* SnAl3 in #221: DFT (r2SCAN) EPC constant λ 0.901, electronic mean free path at T = 300 K 8.740 nm
* Ba4Nb2O9 in P63/m: r2SCAN+D3(BJ) frequency of the lowest Γ-point optical mode (negative values denote imaginary frequencies) 40.58 cm^-1, average ε∞ 3.780, long-wavelength refractive index n∞ averaged over polarisation directions 1.944, birefringence n∥ − n⊥ relative to the optic axis -0.110
* NiScSrAs2 in #119: DFT (r2SCAN) mean atomic volume 21.7 Å^3/atom
* Pb4CdS5 in #71: DFT (r2SCAN) harmonic mean of the directional hole effective masses 0.320 m_e
* AuCaSrSb in #216: DFT (LDA) mean atomic volume 26.2 Å^3/atom
* Cu2Au2ZrScMg2 in #115: vdW-DF3-opt2 theoretical bandgap energy 0.00 eV
* NiLaSiN in #129: DFT-PBEsol mean atomic volume 14.9 Å^3/atom
* CdZr2C in #194: SevenNet-0 (machine-learned potential) (remark: without LO-TO splitting) highest phonon wavenumber at q = 0 (without LO–TO splitting) 483 cm^-1